r2SCAN run on Cd2LaPd (space group Cmcm) finished: interband ε2 (3 eV) = 11, interband ε2 (5 eV) = 6.2
r2SCAN run on YAl (space group Pbcm) finished: interband ε2 (0.5 eV) = 62, interband ε2 (0.75 eV) = 43, interband ε2 (1 eV) = 42, interband ε2 (1.25 eV) = 32, interband ε2 (1.5 eV) = 30, interband ε2 (2 eV) = 18